{"formula": "AlIn₂N₂As(100)", "sg": "Imm2, no. 44", "case": "7.3 Å film", "xc": "DFT-r2SCAN", "ionisation energy [eV]": 5.42}
{"formula": "ordered Hg₀.₈Zn₀.₂Se₀.₄Te₀.₆(11-20)", "sg": "R3m, no. 160", "case": "8.9 Å film", "xc": "MS1", "ionisation energy [eV]": 5.16}
{"formula": "In4Se3S", "case": "neutral Se vacancy (site 3 of 6) in a sheet, 32-atom cell", "xc": "HSE03", "remark": "doubtful", "ionisation energy [eV]": 5.79}
{"formula": "Sr₂SbBr(11-20)", "sg": "R-3m, no. 166", "case": "4.7 Å film", "xc": "DFT-HSE06", "ionisation energy [eV]": 4.13}
{"formula": "LiFeSi2O6", "sg": "C2/c", "case": "(001) surface, 9.9 Å film", "xc": "DFT-r2SCAN", "remark": "not the ground state", "ionisation energy [eV]": 6.46}
{"formula": "CdSnZn2Te4", "sg": "I-4", "case": "(100) surface, 16.3 Å film", "xc": "r2SCAN+rVV10", "ionisation energy [eV]": 5.29}
{"formula": "orthorhombic InAgS₂(100)", "case": "14.0 Å film", "xc": "DFT-PBEsol", "ionisation energy [eV]": 5.70}
{"formula": "CoSr₃C₃N₃(0001)", "sg": "P6₃/m, no. 176", "case": "5.3 Å film", "xc": "DFT-HSE06", "ionisation energy [eV]": 2.37}